First-principles data

Task: estimate the LAK on r2SCAN geometries result for an O atom (bonded to 3 In and 1 Ga; 3.28 Å from the defect) at an O vacancy (charge +2; the missing O was bonded to 4 In; nearest metals In at 2.3 Å, In at 2.5 Å, In at 2.5 Å, In at 3.1 Å and In at 3.6 Å) in amorphous In-Ga-Zn-O (In:Ga:Zn = 10:1:1) (remark: such values missed their lab check; a learned potential made the glass).
Answer: quadrupole coupling C_Q of ¹⁷O 3.23 MHz

Q: What does PBEsol on HSE06 geometries give for Ge replacing In paired with Zn replacing In in bixbyite In2O3 (Ia-3) (charge +1, spin 1/2, on the In site with 6 O at a mean 2.18 Å and the In site with 6 O at a mean 2.19 Å, about C1 symmetry, nucleus: Ge with 6 O at 1.89 to 1.98 Å, part of the defect, 5.23 Å from the atom with the most spin) (remark: a lower, rearranged state exists)?
A: The net spin on the atom (in its Voronoi cell) is 0.000 electrons.

Task: estimate the PBEsol + defect scattering theory result for off-center Cl_Lu in LuSi (Cmcm) (remark: not checked against measurements; another form may be the real one).
Answer: residual resistivity in the dilute limit (averaged over directions) 68.7 μΩ cm per at.%

Q: What does r2SCAN-D4//ωB97X-D3(BJ) give for the gas-phase dissociative ionization e⁻ + CrO2(NEtMe)2 → CrO2(NEtMe) + NEtMe⁺ (rearranged) + 2 e⁻ (remark: not checked against measurements; the double hybrid and the other functionals disagree)?
A: The thermochemical threshold energy at 0 K is 7.91 eV.

Task: estimate the hybrid DFT (HSE06) result for W replacing Al in alpha-Al2O3 (μ_tot(q = -1) = 2 μB, μ_tot(q = -2) = 1 μB) (remark: one charge is never the lowest (negative U); a lower state was found; such barriers missed their lab check, and real ones can be far lower).
Answer: classical capture barrier from the configuration-coordinate curves (electron capture at charge -1) 0.51 eV

Q: What does HSE06-D3(BJ)//r2SCAN+rVV10 give for the reaction N-H* + Ta(NtBu)(NMe2)3 → N-Ta(NtBu)(NMe2)2* + HNMe2 (first ligand exchange) on β-Si3N4(0001) surface with 6.0 NH2/nm² and 6.0 NH/nm² (A_cell = 1.50 nm²) (remark: not checked against measurements)?
A: The adsorption energy before reaction (negative if bound) is -0.98 eV, the reaction energy (from the separated reactants to the separated products) is -0.85 eV, the reaction energy (from the separated reactants to the adsorbed products, before desorption) is -0.85 eV and the desorption energy of the gaseous product is 0.00 eV.

Task: estimate the TASK result for a V_O–H pair near the Al2O3/GaN(0001) heterointerface (Al2O3/GaN interface #1 (Ga-polar, (0001)), 4.8 Å on the amorphous Al2O3 side) (remark: one site in one model; one charge is only metastable; includes a wider rearrangement of the stack; the same calculation in HSE06 missed its lab check).
Answer: transition level above valence band of GaN (+1/-1) 3.35 eV

Q: What does hybrid DFT (HSE06) give for Pb replacing Zn in ZnO (μ_tot(q = +1) = 1 μB, μ_tot(q = 0) = 0 μB) (remark: such barriers missed their lab check, and real ones can be far lower)?
A: The classical capture barrier from the configuration-coordinate curves (electron capture at charge +1) is 0.05 eV, the Marcus capture barrier (electron capture at charge +1) is 0.03 eV, the classical capture barrier from the configuration-coordinate curves (hole capture at charge 0) is 0.19 eV and the Marcus capture barrier (hole capture at charge 0) is 0.19 eV.